harmonic transition-state theory on rev-vdW-DF2 run on F–H bond scission in adsorbed HF on Mo(110) with a F precoverage of 10.7 × 10^14 cm⁻², lateral cell area: 1.12 nm² (remark: this method missed its lab check on clean surfaces' barriers; the layer rearranges into a higher form than its reference, and a lower one may exist; the layer has a lower arrangement that the search missed) finished: log10 of the reverse rate constant in s⁻¹ at 300 °C, per site at unit coverages = -0.3
harmonic transition-state theory on RPBE//rev-vdW-DF2 run on Co(tmeda)Cl₂* + Al(CH₃)₃* → Co(tmeda)Cl* + Al(CH₃)₃Cl* on the Al/Co-terminated CoAl(110) surface, tmeda: tetramethylethylenediamine (remark: the program warned about an electronic state; only an estimate, as no saddle converged; further bonds break past the saddle) finished: log10 of the reverse rate constant in s⁻¹ at 300 °C, per site at unit coverages = -14.4